When interstitial H in rhombohedral Bi₂Se₂S in R3m is calculated with HSE06 hybrid DFT, the (+1/0) CTL above the VBM is 1.11 eV and the (+1/0) CTL below the CBM is 0.00 eV.